Simulation summary

With B3LYP-D4/C-PCM with no outer waters, we obtain for [Mn(C3H2O4)(H2O)4]⁺(aq) (octahedral, quintet, ligand bound by 2 carboxyl O; ligand, in any protonation state: malonate) a manganese–carboxyl oxygen bond length of 1.868 Å, a shortest Mn–O(aqua) bond length of 2.021 Å and a Mn–H2O bond length (max) of 2.231 Å.